Simulation summary

Formula  Space group  Method  Shear modulus [GPa]  Young's modulus [GPa]  measured
KNbO3  P21/c  GGA-PBEsol  20  51  -
AgAlSn2S4  P21/c  r2SCAN+rVV10  19  48  -
BaSrIrTaO6  F-43m  r2SCAN meta-GGA  91.6  237  -
HfTa3C4  Pm-3m  r2SCAN meta-GGA  228  551  -
CsTi2OTe2  P4/mmm  r2SCAN meta-GGA  32  76  -
MoBO3  R-3c  r2SCAN meta-GGA  77  205  -
KAlTe2  Fdd2  r2SCAN+rVV10  8  21  -
NbFe2Ni8Ga5  P4/mmm  r2SCAN meta-GGA  53  144  -
NaMg3Ga3Te8  P-4  r2SCAN meta-GGA  12  33  -
Y4Zr3Ta4C8  C2/m  r2SCAN meta-GGA  94  228  -
Zr4N2H  C2/m  r2SCAN meta-GGA  112  277  -
TlAuS2  P4/mbm  r2SCAN meta-GGA  12  33  -
Zr5Ge4  P41212  r2SCAN meta-GGA  78  195  -
kyanite (Al2SiO5)  P-1  r2SCAN meta-GGA  134  326  shear modulus 96.6 GPa (kyanite, 298 K); Al2SiO5 (sillimanite, Pnma): Young's modulus 235.9 GPa
ThPdAuSi2  I-4m2  r2SCAN meta-GGA  69  179  -
PbTaO2N  P31  r2SCAN meta-GGA  68  172  -